Simulation summary

At the PET-OMat-S (machine-learned potential) level, ZnTaN2 in P4/mmm, #123 shows a formation energy of -0.50 eV per atom.
At the r²SCAN level, Mn4Al3GaGe4 in I4mm shows a formation energy of -0.18 eV per atom.
According to LDA, Ge2Zn3O5 in Cm (remark: doubtful: it includes the strain energy of another functional's geometry) has a formation energy of -1.46 eV per atom.
At the r²SCAN level, Zn2Hf2BiSb in Imma, #74 shows a formation energy of -0.29 eV per atom.
At the MS1 level, InBNP in P3m1, #156 shows a formation energy of -0.15 eV per atom.
According to HSE, CsRb3Ni2O4 in Amm2 has a formation energy of -1.27 eV per atom.
At the GGA-PBEsol level, NbIr in Cmmm, #65 shows a formation energy of -0.50 eV per atom.
According to rev-vdW-DF2, Y6C3Se2S in C2/m (remark: doubtful: it includes the strain energy of another functional's geometry) has a formation energy of -1.35 eV per atom.
At the SCAN level, Li5PSe in P4/mmm, #123 shows a formation energy of -1.02 eV per atom.
At the GGA-PBEsol level, TaNbW2 in Fm-3m, #225 shows a formation energy of -0.07 eV per atom.
According to PBEsol+SOC, SrPtAs in P-6m2 has a formation energy of -0.98 eV per atom.
According to r2SCAN+SOC, Au3In in P4/mmm, #123 has a formation energy of -0.12 eV per atom.
According to HSE, Ba2SnO4 in Pbam has a formation energy of -2.26 eV per atom.
According to GGA-PBEsol, TiMo2Al in Ama2, #40 has a formation energy of -0.26 eV per atom.
At the SevenNet-0 (machine-learned potential) level, CsAgPbF6 in P312, #149 shows a formation energy of -1.98 eV per atom.
At the HSE level, θ-Al2Cu in I4/mcm, #140 shows a formation energy of -0.15 eV per atom. Measurements on Al2Cu (I4/mcm) find a formation enthalpy of -9.75 kcal/mol (298 K).
At the r2SCAN+rVV10 level, SrIrNiB2 in I-4m2, #119 shows a formation energy of -0.46 eV per atom.
According to LDA, Hg3MgSe4 in R3m, #160 (remark: doubtful: it includes the strain energy of another functional's geometry) has a formation energy of -0.44 eV per atom.
According to r2SCAN-L, La6N4SeS in C2/m, #12 (remark: doubtful: it includes the strain energy of another functional's geometry) has a formation energy of -1.79 eV per atom.
According to SevenNet-l3i5 (machine-learned potential), Mo2Mn3Si in R-3m, #166 has a formation energy of -0.23 eV per atom.
At the HSE level, Ba3Mg3SbAs2H3 in R3, #146 shows a formation energy of -0.92 eV per atom.
According to r2SCAN+rVV10, SnMgSe2 in P63mc, #186 has a formation energy of -0.84 eV per atom.
At the HSE level, Mg3Zn2 in P-3m1, #164 (remark: doubtful: it includes the strain energy of another functional's geometry) shows a formation energy of -0.02 eV per atom.
According to r²SCAN, Zn6S5O in Pm has a formation energy of -1.04 eV per atom.
According to HSE, NaZnAsO4 in I-4, #82 has a formation energy of -1.64 eV per atom.
At the RPA@r2SCAN level, Pt2Pd2Zn in Immm, #71 shows a formation energy of -0.28 eV per atom.
According to rev-vdW-DF2, Sc3Pd2Ga in P4/mmm, #123 (remark: doubtful: it includes the strain energy of another functional's geometry) has a formation energy of -0.85 eV per atom.
At the r2SCAN+SOC level, SnGe5Si2 in R3m, #160 shows a formation energy of 0.06 eV per atom.
According to GGA-PBEsol, ZnAlAsS in R3m has a formation energy of -0.63 eV per atom.
At the HSE level, Mn2SnS4 in Cmmm, #65 shows a formation energy of -0.86 eV per atom.
At the r²SCAN level, TiTaNi in Fmmm, #69 shows a formation energy of -0.27 eV per atom.
According to r2SCAN+D3(BJ), NaBO2 in C2/c, #15 has a formation energy of -2.36 eV per atom. When NaBO2 (R-3c) is measured, the formation enthalpy is -977 kJ/mol, or -2.531 eV/atom (298 K).